Simulation summary

- rhombohedral Mg3RuIr6ZnP6 (#166): GGA-PBEsol magnetization M 0.00 μ_B/atom
- hexagonal BeSi2C3 (#194): DD-r²SCANH DD-r²SCANH direct–fundamental gap difference Eg,dir − Eg 1.26 eV
- cubic BaPbAlTaO6 (#216), (110) slab: r2SCAN meta-GGA surface energy σ 1.09 J/m^2
- tetragonal AgAl3As2S2 (#115): HSE06 with spin-orbit coupling where it matters, averaged at 300 K, over all directions ⟨mh*⟩ (HSE06) 0.83 m0
- orthorhombic CoNi (#51): r2SCAN meta-GGA volume per atom 10.6 Å^3/atom
- cubic ordered Mg0.75Cd0.25S (#215): r²SCANh theoretical band gap 3.90 eV
- orthorhombic LaRhO3 (#57): HSE06 hybrid DFT magnetization M 0.00 μ_B/atom
- monoclinic Sr21Eu2O24 (#10): r2SCAN meta-GGA (remark: the magnetic order is undecided) maximum atomic magnetic moment μ_max 5.97 μB, magnetisation μ0M 0.17 T, min(E_non-FM) − EFM 0.0 meV per magnetic atom
- tetragonal Sn2O2I (#139): r²SCAN+rVV10 ΔHf -1.17 eV atom⁻¹
- monoclinic CaLu2ZrTe6 (#12): G₀W₀@r²SCAN (with r²SCAN's spin-orbit coupling added) smallest direct bandgap in single-shot GW (G₀W₀) with spin–orbit effects 1.73 eV, theoretical offset of the smallest direct gap above the band gap in G0W0 with SOC 0.56 eV
- monoclinic AgRhP2O7 (#14): r²SCAN+D4 bulk modulus 69 GPa
- cubic CaNi7Pt56 (#225): r2SCAN meta-GGA theoretical density 19.66 g/cm^3, E_compound − E_competing phases 19 meV atom⁻¹, cohesive energy 5.60 eV atom⁻¹, total DOS at the Fermi energy 1.23 per eV per atom